DFT results

compound  system  functional  remark  centroid of the majority-spin Mn d resonance in the conduction band, measured from the valence band maximum [eV]  bottom of the majority-spin Mn d level in the conduction band, above the valence band edge [eV]  maximum energy of the majority-spin Mn d-like conduction-band resonance above E_VBM [eV]  fractional occupation of the majority-spin Mn d level in the CB [%]  Mn character of the majority spin Mn d-derived conduction-band level [%]
InGaZnO4 (R3m) with Mn on 11.1% of the Ga sites (1.4×10²¹ cm⁻³)  crystal with Ga and Zn in separate layers, periodic array of neutral dopants, at the undoped r2SCAN lattice, no spin-orbit coupling  HSE06 on r²SCAN geometries  not checked against measurements  3.80  3.73  3.88  0.0  53